Computed values

Compound, Space group, Theory, Result, lab value
B6CrV2, "P6/mmm, No. 191", PBEsol, density 5.31 g/cm³; states at Fermi level 0.42 per eV per atom, -
ISbSe, "P3m1, No. 156", r2SCAN+rVV10, density 5.53 g/cm³; energy above competing phases 47 meV/atom; cohesive energy 2.64 eV/atom, ISbSe (Pnma): density = 5.8 g/cm³ (single crystal)
AlCa3N, "P63/mmc, No. 194", PBE, density 2.12 g/cm³; energy above competing phases 101 meV/atom; cohesive energy 3.35 eV/atom; states at Fermi level 0.53 per eV per atom, -
AsCsO6W, "P3, No. 143", r2SCAN, density 5.37 g/cm³; energy above competing phases 94 meV/atom; cohesive energy 5.07 eV/atom, -
Li3Ni4BeAl6, R-3m, r2SCAN, density 4.25 g/cm³; cohesive energy 3.92 eV/atom; states at Fermi level 0.286 per eV per atom, -
γ′-GaSe, -, r2SCAN+D4, density 4.99 g/cm³; energy above competing phases -88 meV/atom, "GaSe (hexagonal, P63/mmc): density = 5.03 g/cm³"
SrCoRuAs2, I-4m2, r2SCAN, density 6.92 g/cm³; energy above competing phases 21 meV/atom; cohesive energy 4.38 eV/atom; states at Fermi level 0.40 per eV per atom, -
As2HfO7, "R-3, No. 148", r2SCAN, density 4.31 g/cm³; energy above competing phases 28 meV/atom; cohesive energy 5.25 eV/atom, -
AgBi2O4Rb, "P-3m1, No. 164", r2SCAN, density 7.57 g/cm³, -
2H-AlP, -, r2SCAN, density 2.34 g/cm³; energy above competing phases 5 meV/atom; cohesive energy 4.23 eV/atom, "AlP (cubic, F-43m): density = 2.4 g/cm³ (300 K); AlP (zincblende, F-43m): cohesive energy = 198 kcal/mol"
Sr2LaTaO6, P21/c, r2SCAN, density 6.52 g/cm³; energy above competing phases 5 meV/atom; cohesive energy 6.62 eV/atom, -
ZnC2O4, P21/c, r2SCAN+D4, density 3.58 g/cm³; energy above competing phases 84 meV/atom, -
PbAlO(BO3), Pnma, r2SCAN, density 6.32 g/cm³; energy above competing phases -30 meV/atom; cohesive energy 5.96 eV/atom, -
Cl4CuIn, "I-4, No. 82", rev-vdW-DF2, density 3.41 g/cm³; energy above competing phases 57 meV/atom, -
Al2OsRh, "P4/mmm, No. 123", r2SCAN, density 10.81 g/cm³; energy above competing phases 8 meV/atom; cohesive energy 6.01 eV/atom; states at Fermi level 0.46 per eV per atom, -
AcIrH3, Pm-3m, r2SCAN, density 11.83 g/cm³; energy above competing phases 172 meV/atom; cohesive energy 4.02 eV/atom; states at Fermi level 0.24 per eV per atom, -
MgIn2Se4, P-42m, r2SCAN, density 4.71 g/cm³; energy above competing phases 9 meV/atom; cohesive energy 3.30 eV/atom, -
Bi2ClIO2, "P4mm, No. 99", r2SCAN+D4, density 7.76 g/cm³; energy above competing phases 12 meV/atom, -
InNaNb2Te4, "P-3m1, No. 164", r2SCAN+rVV10, density 6.69 g/cm³; cohesive energy 4.00 eV/atom; states at Fermi level 0.125 per eV per atom, -
O6Sr3U, "P21/c, No. 14", r2SCAN, density 6.13 g/cm³; energy above competing phases 6 meV/atom; cohesive energy 6.14 eV/atom, -
Pd2Ta, "Immm, No. 71", r2SCAN, density 14.03 g/cm³; energy above competing phases -11 meV/atom; cohesive energy 5.84 eV/atom; states at Fermi level 0.57 per eV per atom, -
CsGe3NbO9, R32, r2SCAN, density 3.64 g/cm³; energy above competing phases 9 meV/atom; cohesive energy 5.31 eV/atom, -
H4Pd5, "I4/m, No. 87", r2SCAN, density 10.49 g/cm³; energy above competing phases 29 meV/atom; cohesive energy 3.38 eV/atom; states at Fermi level 0.24 per eV per atom, -
Ca4In2N, Cmmm, r2SCAN+rVV10, density 3.90 g/cm³; energy above competing phases -35 meV/atom; cohesive energy 3.52 eV/atom; states at Fermi level 0.30 per eV per atom, Ca4In2N (tetragonal): density = 3.82 g/cm³ (X-ray density from lattice parameters)